First-principles data

second activated complex formed as HF splits the aluminum–oxygen bond of Al(OH)F(H<sub>2</sub>O)-OAl(OH)<sub>2</sub>(H<sub>2</sub>O) (a cluster mimicking Al<sub>2</sub>O<sub>3</sub>) in aqueous solution, 3 further explicit waters, etchant at 1 mol/L, a path on which the metal first binds the new group; at this point: Al-O breaks
functional: ωB97M-V/SMD//B3LYP-D4
Al–O(leaving group) Wiberg bond index: 0.09
IAO-derived charge of the aluminum center: 1.56 e
leaving O atom charge (IAO): -0.90 e

second transition state in the aqueous cleavage of the Al-O bond of Al(OH)2(H2O)-OSi(OH)3 (a cluster model of a silicate of Al) by H2PO4⁻, 3 further explicit waters, etchant at 1 mol/L, a path on which the metal first binds the new group; at this point: H transfer
functional: ωB97M-V/SMD//B3LYP-D4
Al–O(leaving group) Wiberg bond index: 0.38
IAO-derived charge of the aluminum center: 1.49 e
leaving O atom charge (IAO): -0.94 e

the first intermediate in the aqueous cleavage of the Al-O bond of Al(OH)2(H2O)-OSi(OH)3 (a cluster model of a silicate of Al) by NH3, 3 further explicit waters, etchant at 1 mol/L, a path on which the metal first binds the new group; at this point: with the bond whole and a new group other than water on the metal
functional: ωB97M-V/SMD//B3LYP-D4
Al–O(leaving group) Wiberg bond index: 0.60
IAO-derived charge of the aluminum center: 1.55 e
leaving O atom charge (IAO): -1.07 e
Wiberg bond order of the new Al–N bond: 0.41

intermediate that forms as HCl cleaves the Al–O bond of an aqueous AlF<sub>2</sub>(H<sub>2</sub>O)-OAl(OH)<sub>2</sub>(H<sub>2</sub>O) cluster representing Al<sub>2</sub>O<sub>3</sub>, 3 further explicit waters, etchant at 1 mol/L, its parts already together, a path on which the metal first binds the new group; at this point: with the bond whole and a new group other than water on the metal
functional: ωB97M-V/SMD//B3LYP-D4
Al–O(leaving group) Wiberg bond index: 0.35
IAO-derived charge of the aluminum center: 1.40 e
leaving O atom charge (IAO): -0.89 e
Wiberg bond order of the new Al–Cl bond: 0.55

second activated complex formed as HCl splits the aluminum–oxygen bond of Al(OH)F(H<sub>2</sub>O)-OAl(OH)<sub>2</sub>(H<sub>2</sub>O) (a cluster mimicking Al<sub>2</sub>O<sub>3</sub>) in aqueous solution, 3 further explicit waters, etchant at 1 mol/L, its parts already together, a path on which the metal first binds the new group; at this point: Al-O breaks
functional: ωB97M-V/SMD//B3LYP-D4
Al–O(leaving group) Wiberg bond index: 0.06
IAO-derived charge of the aluminum center: 1.40 e
leaving O atom charge (IAO): -0.97 e

intermediate that forms as H<sub>3</sub>PO<sub>4</sub> cleaves the Al–O bond of an aqueous Al(OH)F(H<sub>2</sub>O)-OAl(OH)<sub>2</sub>(H<sub>2</sub>O) cluster representing Al<sub>2</sub>O<sub>3</sub>, 3 further explicit waters, etchant at 1 mol/L, a path on which the metal first binds the new group; at this point: with the bond whole and a new group other than water on the metal
functional: ωB97M-V/SMD//B3LYP-D4
Al–O(leaving group) Wiberg bond index: 0.39
IAO-derived charge of the aluminum center: 1.57 e
leaving O atom charge (IAO): -0.88 e

the third intermediate in the aqueous cleavage of the Al-O bond of Al(OH)2(H2O)-OSi(OH)3 (a cluster model of a silicate of Al) by H3PO4, 3 further explicit waters, etchant at 1 mol/L, a path on which the metal first binds the new group; at this point: with the bond whole and a new group other than water on the metal
functional: ωB97M-V/SMD//B3LYP-D4
Al–O(leaving group) Wiberg bond index: 0.32
IAO-derived charge of the aluminum center: 1.49 e
leaving O atom charge (IAO): -0.87 e

the transition state in the aqueous cleavage of the Al-O bond of [AlF2(H2O)3-OH2]⁺ by water, 3 further explicit waters, in pure water, water exchange; at this point: Al-O breaks
functional: ωB97M-V/SMD//B3LYP-D4
Al–O(leaving group) Wiberg bond index: 0.09
IAO-derived charge of the aluminum center: 1.57 e
leaving O atom charge (IAO): -0.73 e